Calculated properties

HSE06-D3(BJ)//r2SCAN+rVV10 with a CCSD(T) cluster correction gives the reaction O-Ga(NMe2)2* + NH3 → O-Ga(NH2)(NMe2)* + HNMe2 (co-reactant's ligand exchange; following O-H* + Ga(NMe2)3 → O-Ga(NMe2)2* + HNMe2; the grafted Ga is bonded to one O and one OH of the surface) on (101) face of α-cristobalite (SiO$_2$) bearing 4.9 single silanols (≡Si–OH) per square nanometre (1.63 nm² cell) (remark: r2SCAN+rVV10 missed its lab check on barriers; a barrierless path may exist; a higher saddle may lie on the way; the path ends above the lowest product, and the step's own rise may be far lower; the saddle covers only a later part of the step) an overall activation energy (maximum energy increase from any state to any later state, including desorption) of 1.46 eV.
HSE06-D3(BJ)//r2SCAN+rVV10 predicts that the etch step *Al + *OH + HCl(g) + H2O(g) → *Al-Cl + H2O(g) + H2O(g) (HCl turning OH into H2O, with H2O as the proton's relay) on hydroxylated α-Al2O3(1-102), with 4.1 terminal OH and 4.1 bridging OH per nm² (1.22 nm² cell) (remark: not checked against measurements; a better way to the gas may need less; no saddle was found; the barrier from the intact adsorbed state is unknown; the path is probably at a poor site) has an overall activation energy (maximum energy rise from any state to any later state, desorption included) of 2.15 eV.